DFT results

DFT-r2SCAN gives Cs2KInBr2Cl2 (P2/m) a conduction-band effective mass of 0.70 m_0. TM gives KLiCdS2 (P3m1) a conduction-band effective mass of 0.24 m_0. DFT-PBEsol predicts that CsRbCaFI3 (#44) has a conduction-band effective mass of 0.34 m_0. DFT-PBEsol predicts that Al8PAs3Sb4 (R3m) (remark: doubtful) has a conduction-band effective mass of 0.22 m_0. DFT-PBEsol gives BeSiSb2 (#122) a conduction-band effective mass of 0.29 m_0. DFT-r2SCAN predicts that K2RbTlI4 (#10) (remark: doubtful) has a conduction-band effective mass of 0.55 m_0. DFT-r2SCAN predicts that AuSbO2 (#11) has a conduction-band effective mass of 0.60 m_0. DFT-PBEsol predicts that RbICl2 (#194) has a conduction-band effective mass of 0.96 m_0. DFT-r2SCAN gives RbCdAs (#129) a conduction-band effective mass of 0.10 m_0. DFT-PBEsol gives Ag6N2O6SeS (R3) a conduction-band effective mass of 0.63 m_0. DFT-PBEsol gives ZnNi2V2O8 (#64) a conduction-band effective mass of 3.21 m_0. PBEsol+SOC gives Al6TeO12 (R-3) a conduction-band effective mass of 0.53 m_0. DFT (LDA) predicts that NiGeF6 (R-3) has a conduction-band effective mass of 4.24 m_0. DFT (LDA) predicts that Mg2Cd2ZnSe5 (Imm2) has a conduction-band effective mass of 0.11 m_0. PBEsol+D3 predicts that Cs2TeCl4Br2 (I4/mmm) has a conduction-band effective mass of 0.45 m_0. DFT-r2SCAN gives ordered NaBeAs0.75P0.25 (#44) (remark: doubtful) a conduction-band effective mass of 0.56 m_0. AM05 gives Na2HfCl4Br2 (#87) (remark: doubtful) a conduction-band effective mass of 3.04 m_0. DFT-HSE06 gives TlMgInI2Br4 (#5) a conduction-band effective mass of 0.87 m_0. mTASK gives Sn3P4 (P-43m) a conduction-band effective mass of 0.33 m_0. PBEsol+D3(BJ) gives ordered Mg0.5Cd0.25Zn0.25Te (#160) a conduction-band effective mass of 0.12 m_0. DFT-r2SCAN gives RbSnGaF6 (#1) (remark: doubtful) a conduction-band effective mass of 0.94 m_0. WC gives AlB2N2P (#119) a conduction-band effective mass of 0.35 m_0. MN15-L predicts that ordered Mg0.5Hg0.5SiP2 (#82) has a conduction-band effective mass of 0.48 m_0. DFT-r2SCAN predicts that CsRbPtH2 (#160) has a conduction-band effective mass of 0.71 m_0. r2SCAN+D3(BJ)-ATM predicts that RbTlSe (#160) has a conduction-band effective mass of 0.44 m_0. HSE06+D3(BJ) predicts that ordered AlI0.5Cl0.5Br2 (#1) has a conduction-band effective mass of 0.76 m_0. MS0 predicts that HgZn5S4Te2 (#146) has a conduction-band effective mass of 0.14 m_0. rVV10 gives ordered Ga0.5Al0.5Se (#187) a conduction-band effective mass of 0.12 m_0. DFT-PBEsol predicts that CsLi2Sb (#166) has a conduction-band effective mass of 0.22 m_0. DFT-PBEsol predicts that MgTa2O6 (#12) (remark: doubtful) has a conduction-band effective mass of 1.49 m_0. DFT-PBEsol gives Mg2AsN3 (#36) a conduction-band effective mass of 0.27 m_0. HLE16 gives ordered AlP0.8As0.2 (#82) (remark: doubtful) a conduction-band effective mass of 0.42 m_0.